First-principles data

Q: What does PET-MAD-S 1.6 (machine-learned potential) give for the (110) Sn4Au5Cu surface in I4, #79 (11.8 Å thin film)?
A: The γ_surf is 0.56 J/m2.

Q: What does MACE-MPA-0 (machine-learned potential) give for the (100) Zr3MgN4 surface in I4/mmm, #139 (11.3 Å thin film)?
A: The γ_surf is 1.34 J/m2.

Q: What does optPBE-vdW give for the (110) Cu3Ag surface in Imma, #74 (7.9 Å thin film) (remark: doubtful: it includes the strain energy of another functional's geometry)?
A: The γ_surf is 1.34 J/m2.

Q: What does r2SCAN+D3(BJ)-ATM+SOC give for the (010) Sc6Ge2PTe3 surface in C2/m, #12 (17.7 Å thin film)?
A: The γ_surf is 1.42 J/m2.

Q: What does r2SCAN give for the (11-20) InCdPSe surface in R3m, #160 (10.5 Å thin film)?
A: The γ_surf is 0.53 J/m2.

Task: estimate the LDA result for the (100) surface of LaNiRuGe2 in I-4m2 (8.1 Å film) (remark: doubtful: it includes the strain energy of another functional's geometry).
Answer: γ_surf 1.61 J/m2

Q: What does MACE-MPA-0 (machine-learned potential) give for the (10-11) ZnNi4 surface in R-3m, #166 (6.5 Å thin film)?
A: The γ_surf is 2.17 J/m2.

Task: estimate the HSE06 result for the (11-20) Ga2InN2As surface in P3m1, #156 (3.6 Å thin film) (remark: doubtful: it includes the strain energy of another functional's geometry).
Answer: γ_surf 0.41 J/m2

Task: estimate the HSE06 result for the (010) MnCuSrSe3 surface in P21/m, #11 (5.9 Å thin film) (remark: doubtful: it includes the strain energy of another functional's geometry).
Answer: γ_surf 0.50 J/m2

Task: estimate the r2SCAN result for the (100) facet of uranium nitride chloride (UNCl) in P4/nmm, #129 (7.6 Å thin film) (remark: doubtful: it includes the strain energy of another functional's geometry).
Answer: γ_surf 0.81 J/m2

Task: estimate the r2SCAN result for the (11-20) Al2WTi3C2 surface in P3m1, #156 (6.0 Å thin film).
Answer: γ_surf 2.65 J/m2

Q: What does EAM (force field) give for the (001) Au2Ni surface in C2/m, #12 (20.1 Å thin film)?
A: The γ_surf is 1.13 J/m2.

Q: What does PBEsol give for the (100) Pd8Fe2Sb surface in C2/m, #12 (13.3 Å thin film)?
A: The γ_surf is 2.07 J/m2.

Q: What does PBEsol give for the (100) NbHfAlO6 surface in P42nm, #102 (9.3 Å thin film)?
A: The γ_surf is 1.21 J/m2.

Task: estimate the EAM (force field) result for the (110) CoTa8 surface in I4/mmm, #139 (13.5 Å thin film).
Answer: γ_surf 2.05 J/m2

Task: estimate the HSE12s result for the (11-20) Ga2Ni2LaMg surface in P-3m1, #164 (4.2 Å thin film) (remark: doubtful: it includes the strain energy of another functional's geometry).
Answer: γ_surf 1.17 J/m2

Task: estimate the r2SCAN+rVV10 result for the (100) surface of WVO4 in Pmn21 (4.2 Å film) (remark: doubtful: it includes the strain energy of another functional's geometry).
Answer: γ_surf 1.87 J/m2

Q: What does PET-OMAD-S (machine-learned potential) give for the (001) Ag2Mg4Ca surface in P42/mnm, #136 (9.1 Å thin film)?
A: The γ_surf is 0.81 J/m2.

Q: What does r2SCAN give for the (11-20) La2Ca3 surface in R-3m, #166 (5.6 Å thin film)?
A: The γ_surf is 0.68 J/m2.

Task: estimate the MACE-MPA-0 (machine-learned potential) result for the (100) surface of TaNb2CrN2 in P4/nmm (6.1 Å film).
Answer: γ_surf 2.27 J/m2

Task: estimate the PET-OMat-S (machine-learned potential) result for the (010) Ir5Ti6 surface in Cmmm, #65 (12.7 Å thin film).
Answer: γ_surf 1.83 J/m2

Q: What does EAM (force field) give for the (110) Al2CuPd surface in Fm-3m, #225 (10.6 Å thin film)?
A: The γ_surf is 1.20 J/m2.

Q: What does PET-OMAD-S (machine-learned potential) give for the (11-20) ZrScN2 surface in R-3m, #166 (6.4 Å thin film)?
A: The γ_surf is 2.92 J/m2.

Q: What does PET-MAD-S 1.6 (machine-learned potential) give for the (010) SnPb3Se4 surface in C2/m, #12 (10.7 Å thin film)?
A: The γ_surf is 0.46 J/m2.